Calculated properties

- Zr2Zn2In (space group Cmmm): r2SCAN r2SCAN resistivity of a square wire of width 8 nm at room temperature 45.3 μΩ-cm
- TaNbSe (space group P4/nmm): r2SCAN r2SCAN resistivity of a square wire of width 8 nm at room temperature 96.5 μΩ-cm